Computed values

orthorhombic LaAu₃Al₃(010) slab in Pmmn, 10.6 Å thick layer
functional: PBEsol
calculated bandgap: 0.00 eV

hexagonal cobalt(0001) slab in P6/mmm, 10.4 Å thick layer
functional: HSE06
maximum spin magnetic moment on a single atom: 2.279 μ_B

orthorhombic TiCu₂ in Cmcm
functional: PBEsol
volume: 12.8 Å^3/atom

cubic ScZr₃S in Pm3̄m
functional: r2SCAN
incompressibility: 107 GPa

SrPdSb in P63/mmc, (11-20) surface, 6.7 Å film
functional: BEEF-vdW
remark: doubtful: it includes the strain energy of another functional's geometry
surface energy: 0.85 J m⁻²

tetragonal NaMg₂AlS₄ in I4̄2m, neutral magnesium antisite on the sodium site (MgNa), supercell of 64 atoms
functional: HSE06
calculated widest DOS gap near the Fermi level EF: 4.271 eV
calculated E_LUMO − E_HOMO: 0.000 eV

hexagonal cadmium sulfide, titanium replacing cadmium (TiCd), 12.5% Ti doping
functional: WC
M_tot per cell: 1.905 μ_B
maximum spin magnetic moment on a single atom: 1.556 μ_B

EuGe2-type barium disilicide, scandium replacing barium (ScBa), 25% Sc doping
functional: LDA
N(E) within ~0.4 eV of EF: 0.336 states/eV per atom

monoclinic Sn₄Ge₄SSe₇ in Pm, neutral missing tin atom (VSn) (site 2 of 3), supercell of 32 atoms
functional: r2SCAN0
calculated widest DOS gap near the Fermi level EF: 1.249 eV
calculated E_LUMO − E_HOMO: 1.249 eV

trigonal W₂CrSe₄Te₂ in P3m1
functional: r2SCAN+rVV10
remark: not the ground state; doubtful
unit cell dimension a: 3.346 Å
length of lattice vector c: 20.76 Å

rhombohedral Ga₂AlB₂As₅(112̄0) slab in R3m, 7.5 Å thick layer
functional: r2SCAN+SOC
remark: doubtful: it includes the strain energy of another functional's geometry
surface energy: 0.57 J m⁻²

CaF2-type cobalt disilicide, titanium replacing cobalt (TiCo), sublattice concentration 1/8
functional: HSEsol
N(E) within ~0.4 eV of EF: 0.203 states/eV per atom

tetragonal Pd₄AuCu(110) slab in P4/mmm, 11.7 Å thick layer
functional: HSEsol
workfunction: 5.23 eV

trigonal CaScCu₂Ge₂(112̄0) slab in P3̄m1, 8.4 Å thick layer
functional: LDA
remark: doubtful: it includes the strain energy of another functional's geometry
surface energy: 1.47 J m⁻²

rhombohedral Ta₂V₃Co in R3̄m, neutral missing vanadium atom (Va_V), vs. pure elements, 24 atoms/cell
functional: MS-B86bl
remark: doubtful: it includes the strain energy of another functional's geometry
formation energy: 2.60 eV

Ca2Pd2Bi in C2/c, (010) surface, 8.5 Å film
functional: r2SCAN
surface energy: 0.76 J m⁻²